{"compound": "[SnI(H2O)5]⁺(aq)", "system": "pentagonal pyramidal, singlet", "method": "B3LYP-D4/C-PCM with 12 explicit outer waters", "average first-shell Sn–I distance [angstrom]": 2.975, "average Sn–OH₂ bond length [angstrom]": 2.658, "H-bond count with outer waters (solute as donor)": 10, "number of H-bonds accepted from outer-shell waters": 7}